DFT results

- Ru filling a single Ni vacancy 0.7 Å beneath the δ-Ni2Si(100) surface with Ni termination, axes b < a < c: r2SCAN+rVV10 on rescaled rev-vdW-DF2 geometries (remark: the same calculation in rev-vdW-DF2 missed its lab check on pure metals; the clean slab may be magnetic) Ru-for-Ni substitutional energy E_subst (reference states: pure solid Ru, pure ferromagnetic solid Ni) 0.78 eV
- cubic boron monoarsenide (space group No. 216), Ge substituting for As: hybrid DFT (HSE06) (remark: may be too deep; not checked against measurements) (0/-1) thermodynamic transition level above the valence band edge 0.24 eV, (0/-1) thermodynamic transition level below the conduction band edge 1.59 eV
- gallium zinc oxide (amorphous, 1 Ga per 5 Zn), O atom (neighbours Zn at 1.92 Å (which has 4 O), Zn at 1.95 Å (4 O), Zn at 1.96 Å (4 O), Zn at 2.10 Å (3 O); 2.55 Å from the defect) at interstitial H (charge -1; as H on metal; nearest metals Zn at 1.7 Å, Zn at 2.0 Å, Zn at 2.2 Å, Zn at 3.0 Å and Ga at 3.2 Å): r2SCAN ΔSCF (remark: not checked against measurements; a learned potential made the glass; usually not the lowest form at this charge; without the cell's charged background, about 0.2 eV higher per unit of positive charge) ΔBE(O 1s) relative to the O mean in the defect-free film -0.50 eV
- amorphous TiO2 with 4.1 OH per 100 Å² of surface, reaction [C2H5O]* + Hf(NMe2)4 → NMe2* + [C2H5O]Hf(NMe2)3 (Hf(NMe2)4 = tetrakis(dimethylamido)hafnium) at a full inhibitor layer of ethanol (bound by EtOH + OH* → C2H5O* + H2O; 4.1 per nm²), 1.46 nm² cell, gas at 10 Pa: transition-state theory on rev-vdW-DF2//r2SCAN+rVV10 (remark: not checked against measurements; no saddle was found; one patch of a glass that a learned potential made; the adsorbed product is only the whole precursor, with a bridging ligand; the products lie above the transition state; with estimated vibrations) lg(r_net / s⁻¹) per site, competing pathways excluded, T = 150 °C 3.9, lg(r_net / s⁻¹) per site, competing pathways excluded, T = 250 °C 3.8, lg(r_net / s⁻¹) per site, competing pathways excluded, T = 350 °C 3.6
- H2O uptake by the [AsO2(HO2)2]⁻ anion in aqueous solution yielding the [AsO2(HO2)2(OH)]²⁻ dianion and H⁺, ligand, in any protonation state: peroxide: PBE0-D3(BJ)/SMD//B3LYP-D4 with no outer waters and a literature proton hydration energy (remark: the same calculation in ωB97M-V/SMD missed its lab check; the method's mean absolute error on like measurements is 4.1 log units) −log K_a at 25 °C 14.1
- hydrogen loss from adsorbed SiH2F2 (SiH2F2* → SiHF2* + H*) on the Ni/Si-terminated NiSi(010) slab with bulk axes b < a < c: optB88-vdW//rev-vdW-DF2 (remark: the same calculation in rev-vdW-DF2 missed its lab check) transition-state energy relative to the adsorbed reactant 0.16 eV, apparent activation barrier, referenced to the gas-phase reactant -0.56 eV
- oxygen vacancy (V_O) in amorphous gallium zinc oxide with Ga:Zn = 2:1, 168-atom sample no. 4: HISS + transition-state theory with r2SCAN prefactors (remark: a learned potential made the glass; not checked against measurements) activation energy of the defect diffusion coefficient, charge +2, 100–400 °C 1.49 eV, log10 of the diffusion prefactor in cm²/s (charge +2, 100 to 400 °C) -1.6
- Zn substituting for Al at the Σ3 (112)[1-10] symmetric tilt grain boundary in CsCl-type RuAl, 1.15 solute atoms per nm²: r2SCAN + Landauer transport (remark: this method missed its lab check on pure metals' clean boundaries; may not be converged) excess specific resistance relative to the clean boundary 0.021 fΩ m², ASR (area-specific resistance) 0.676 fΩ m², mean electron reflectance 47.9 %, Landauer conductance per unit area 0.7093 ×10¹⁵ S/m²
- reaction IrCp(CO)* → Ir(Cp)* + CO* on Al/Ir-terminated IrAl(110): optB88-vdW//rev-vdW-DF2 (remark: the same calculation in rev-vdW-DF2 missed its lab check) transition-state energy relative to the adsorbed reactant 0.12 eV
- bare TiN(100), reaction Zr(NMe2)4 → Zr(NMe2)3* + NMe2* (Zr(NMe2)4 = tetrakis(dimethylamido)zirconium), 1.16 nm² cell: r2SCAN+rVV10 (remark: crowded by its periodic images) transition-state Bader charge of the reacting Ti atom 1.85 e, transition-state Bader charge of the reacting Zr atom 2.09 e
- In-Ga-Zn oxide (amorphous, 1:2:1 metal atomic ratio), O atom (bonded to 1 In and 2 Ga; 2.79 Å from the defect) at interstitial H (charge -1; as a hydroxyl; nearest metals Ga at 2.3 Å, In at 2.5 Å, Ga at 2.6 Å, In at 2.8 Å and Ga at 2.9 Å): HSE06 on r2SCAN geometries (remark: such values missed their lab check; a learned potential made the glass; it may ionize in a larger cell; metals trap two of the electrons, and in HSE06 such forms are almost never as stable as charge +1; includes a lasting rearrangement of the glass) NQCC C_Q for ¹⁷O 5.94 MHz
- bare Mo(110), reaction [O]* + MoCl5 → Cl* + [O]MoCl4 at a full inhibitor layer of CF3COOH (bound by CF3COOH → C2OF3* + O* + ½ H2; 3.9 per nm²), 1.54 nm² cell: r2SCAN+rVV10 shorter reacting Mo–O bond distance at the saddle point 1.70 angstrom, longer reacting Mo-O distance at the transition state 3.29 angstrom, shorter reacting Mo–Cl bond distance at the saddle point 2.35 angstrom, longer reacting Mo-Cl distance at the transition state 3.56 angstrom
- gaseous MoOBr2⁻, anion of: dibromooxomolybdenum: ωB97M-V//ωB97X-D3(BJ) spin degeneracy of the electronic ground state 2
- wurtzite-structure GaN, (0001) film at -3% biaxial strain, single domain: DFT (PBEsol) (remark: not checked against measurements) piezoelectric coefficient e33 0.46 C/m2, piezoelectric coefficient e31 -0.72 C/m2, piezoelectric coefficient e15 -0.45 C/m2, effective piezoelectric stress coefficient e31,f of a clamped film -0.83 C/m2
- H-terminated Ge(110), reaction GeH2(g) + H* → GeH3* (insertion in a surface bond) at a surface Ge atom, 1.36 nm² cell: RPBE//r2SCAN+rVV10 (remark: not checked against measurements) E_ads before reaction (negative = bound) -0.48 eV, reaction energy relative to the separated reactants -1.64 eV
- gallium zinc oxide (amorphous, 5 Ga per 1 Zn), O atom (bonded to 3 Ga at 1.86 to 1.87 Å), defect-free, quenched sample 2: HSE06 on r2SCAN geometries (remark: such values missed their lab check; a learned potential made the glass) NQCC C_Q for ¹⁷O 5.78 MHz
- clean Cu(111), reaction Hf(NEtMe)4 → C12H31HfN4* + H* (by C-H scission; Hf(NEtMe)4 = tetrakis(ethylmethylamido)hafnium) at a full inhibitor layer of acetylacetone (enol) (bound by Hacac → C5H7O2* + ½ H2; 2.7 per nm²), 1.48 nm² cell: rev-vdW-DF2//r2SCAN+rVV10 (remark: not checked against measurements; a product has no bond to the surface, and might desorb; the inhibitors move aside, over an unknown barrier) ΔE_rxn (separated reactants → adsorbed products) 0.37 eV
- bare Cu2O(111), ordered monolayer of the phosphonic acid C11H23O3P (R-PO(OH)2 → RPO3H* + H*, R = undec-10-enyl, H* on a surface anion), 4.84 molecules per nm², 3 per cell: rev-vdW-DF2 (remark: a non-stoichiometric surface may be more stable; not every molecule is bonded to the surface; protons moved, so the layer isn't quite the equation's product; includes a rearrangement of the surface) total number of gauche linkages in the tails 0 per cell, number of adsorbate–surface bonds averaged over the molecules 0.67 per molecule, average O(molecule)–Cu(surface) bond distance 1.89 angstrom
- amorphous InGaZnO4 of low density (4.75 g/cm³), Ga atom (bonded to 4 O; 3.56 Å from the defect) at interstitial H (charge -1; as a hydroxyl; nearest metals Zn at 2.5 Å, In at 2.7 Å, In at 2.7 Å, Ga at 2.9 Å and Ga at 3.6 Å): HSE06 on r2SCAN geometries (remark: such values missed their lab check; a learned potential made the glass; it may ionize in a larger cell; metals trap two of the electrons, and in HSE06 such forms are almost never as stable as charge +1) ⁷¹Ga quadrupolar coupling constant C_Q 26.0 MHz
- an intermediate of the gas-phase ligand exchange SnCl2 + Al(CH3)3 → Sn(CH3)Cl + Al(CH3)2Cl, singlet, with both the old and the new bonds: ωB97M-V//ωB97X-D3(BJ) (remark: not checked against measurements) relative enthalpy at 298 K (vs. separated reactants) -85.2 kJ mol⁻¹
- Cr single atom + V_S(top) + V_S(bottom), nearest pair, in free-standing 1T-ZrS2 monolayer, where it lands, in a periodic sheet of 46 atoms: r2SCAN+rVV10 (remark: the spin state depends on the k-mesh) highest occupied level relative to vacuum on the atom side -5.04 eV, LUMO energy referenced to vacuum at the atom-bearing face -4.93 eV
- β-trisilicon tetranitride, Se substituting for N, charge +1, on the N site with 3 Si at 1.73 to 1.74 Å, atom: Si with 4 N at 1.68 to 2.13 Å and 1 Se at 2.31 Å, 2.3 Å from the defect: HSE06 ΔSCF on r2SCAN geometries (remark: such values missed their lab check; the frozen core may make Si's shifts 10 to 20% too large) E_B(Si 2p) − E_B(Si 2p, perfect crystal) 0.85 eV
- one added water molecule (whole or as two hydroxyls) in amorphous Ga2O3, at a site beside a void where it rests at charge 0 as two hydroxyls, with O bonded to Ga at 1.89 Å, Ga at 1.92 Å, and O bonded to Ga at 1.93 Å, Ga at 2.14 Å, Fermi level at the conduction band minimum, against water vapour: DFT (r2SCAN) (remark: a learned potential made the glass; not checked against measurements, and a related check on crystals missed; without dispersion; one site in one model) energy required to form the defect in charge state 0 -1.72 eV
- InP (indium monophosphide), In vacancy, charge -2, spin 1/2, about C3v symmetry, nucleus: P with 4 In at 2.56 to 2.58 Å, 4.08 Å from the atom with the most spin, mean of 3 alike: PBEsol on HSE06 geometries Voronoi spin population of the atom 0.045 electrons
- Si(100)-2×1:Cl, with a single Cl on every dimer atom, reaction Cl* + Ge2H6 → H* + GeH2(GeH3)Cl, 1.18 nm² cell: optB88-vdW//r2SCAN+rVV10 (remark: not checked against measurements) ΔE_rxn (separated reactants → adsorbed products) 0.01 eV, reaction energy including product desorption, relative to the separated reactants 0.22 eV, desorption energy E_des of the gas-phase product 0.21 eV
- the gas-phase dissociative electron attachment e⁻ + C2F5CH2OH → C2F5 + CH2OH⁻, parent molecule: 2,2,3,3,3-pentafluoro-1-propanol: B2GP-PLYP-D3(BJ)//ωB97X-D3(BJ) (remark: not checked against measurements) thermochemical threshold E_th(0 K) 4.14 eV
- clean Ir(111), Cl atom (bonded to Mo, and to Ir of the surface; Cl-Mo 2.72 Å, Cl-surface Ir 2.38 Å) of intact adsorbed MoO2Cl2, coverage 0.98 per nm²: PBEsol ΔSCF on r2SCAN+rVV10 geometries (remark: not checked against measurements; partly dissociated, with a bond stretched by over 18%; at best metastable, as a reacted form is lower) Cl 2p3/2 XPS chemical shift referenced to Cl bonded to Mo in the free MoO2Cl2 molecule after addition of the adsorbate-free surface's work function -3.14 eV
- Al3Sc (scandium trialuminide) (space group No. 221), Ru substituting for Al at the (111) antiphase boundary, with a shift of 1/2[1-10]: PBEsol on rescaled r2SCAN geometries (VASP) (remark: not checked against measurements) segregation energy at the site closest to the fault plane (negative = bound) 0.097 eV, minimum segregation energy among sites near the fault, negative if attractive -0.256 eV
- fragmentation of surface-bound Mo(NH)Br3 into surface-bound MoBr3 and NH on the (001) face of beta-Mo2N terminated by molybdenum and nitrogen: optB88-vdW//rev-vdW-DF2 (remark: the same calculation in rev-vdW-DF2 missed its lab check; the program warned about an electronic state; a reactant or product has no intact minimum) transition-state energy relative to the adsorbed reactant 1.03 eV
- amorphous SiO2 with 4.1 OH per nm², reaction O-H* + MoO2Br2 → O-MoO2Br* + HBr at a full inhibitor layer of (dimethylamino)trimethylsilane (bound by SiMe3(NMe2) + H* → SiC3H9* + C2H7N; 2.8 per nm²), 1.45 nm² cell: optB88-vdW//r2SCAN+rVV10 (remark: not checked against measurements; one patch of a glass that a learned potential made; the slab has a lower form) E_TS relative to the separated reactants 0.84 eV, activation energy from the adsorbed state 1.43 eV, ΔE_TS, inhibited minus uninhibited surface, each at its best site 0.84 eV, ΔE_rxn (separated reactants → adsorbed products) 0.08 eV, reaction energy including product desorption, relative to the separated reactants 0.39 eV
- α-Al2O3 (space group R-3c), F on O's site next to a vacancy of Al, in its lowest form at each charge: HSEsol (remark: the supercell may bias an open shell's anisotropy; not checked against measurements) strain derivative of the defect formation energy, dE_f/dε, for biaxial tension in the (001) plane, q = -1, E_F at the VBM -138 meV/%, strain derivative of the defect formation energy for uniaxial stress along [100] (tensile strain positive), charge state -1, E_F at the VBM, minimum over defect orientations -56 meV/%, strain coefficient of the formation energy (tension positive) for uniaxial loading along [100] with free lateral relaxation, most positive over orientations, charge -1, Fermi level at E_V -45 meV/%
- bulk solid phase of ZnO (space group P63mc), etch reaction ZnO(s) + 2 HCl(g) + THF(g) → ZnCl2(THF)(g) + H2O(g): HSE06-D3(BJ)//r2SCAN+rVV10 (remark: only r2SCAN+rVV10 has a lab check's verdict) net reaction energy per atom removed -0.80 eV